DFT results

substrate-free ZrO2 film with a thickness of 5 cation layers, cut parallel to the (111) plane of the polar Pca21 crystal, polar axis: c, adsorbed HCl: 3 per face, cell area: 46 Å² by one-shot HSE06 on r²SCAN+rVV10 orbitals and geometries (remark: not checked against measurements; includes the effect of the field from its faces' net charge; it may have no barrier to the lower form; only metastable) => excess energy per surface area (mean of both faces, relative to the crystal and free HCl at 0 K) -0.001 J/m², energy relative to the bulk monoclinic (P21/c) phase and free HCl at 0 K 62.2 meV per cation, energy change from the bare film (per HCl taken up, negative if favorable) -1.186 eV
free-standing HfO2(111) (rhombohedral R3 parent phase, thickness of 4 cation layers), indices referred to a 5.1 × 5.1 × 5.1 Å cell, clean surfaces, faces labeled by the as-cut polarization by r²SCAN on r²SCAN+rVV10 geometries (remark: not checked against measurements; the film left that phase as it relaxed, and what it became depends on the search) => excess energy per surface area (mean of both faces, relative to the crystal) 1.064 J/m², energy relative to the bulk monoclinic (P21/c) phase 569.3 meV per cation, vacuum level at the polarization's positive face minus that at its negative face -1.81 eV
free-standing rutile (P42/mnm) TiO2(100) slab with 2 cation layers, clean surface by HSE06 on r²SCAN+rVV10 geometries (remark: not checked against measurements; the film left that phase as it relaxed, and what it became depends on the search) => excess energy per surface area (mean of both faces, relative to the crystal) 0.692 J/m², magnitude of the difference between its faces' vacuum levels 0.00 eV
substrate-free Hf0.5Zr0.5O2 film with a thickness of 5 cation layers, cut parallel to the (111) plane of the polar Pca21 crystal, polar c axis, alternating Hf and Zr planes, under +3% biaxial strain, clean surfaces by LDA on r²SCAN+rVV10 geometries (remark: not checked against measurements; includes the effect of the field from its faces' net charge) => excess energy per surface area (mean of both faces, relative to the equally strained crystal) 1.545 J/m², energy relative to the bulk monoclinic (P21/c) phase without strain 602.6 meV per cation